r2SCAN+U run on F6 K2 Mo1 Na1 [#225] (remark: the magnetic order is undecided) finished: maximum magnetic moment on an individual atom = 1.72 Bohr magnetons, volume magnetization μ_0M = 0.23 T, E(lowest non-FM order) − E(FM) = 0.0 meV per magnetic atom
r2SCAN run on B1 Mn1 W1 [#189] finished: E_f = -0.33 eV per atom
r2SCAN+D3 run on Cl2 Hg4 Pt1 [#140] finished: magnetic moment per atom = 0.00 μ_B/atom
r2SCAN+U run on Fe1 O5 S1 [#15] finished: theoretical band gap E_g = 0.75 eV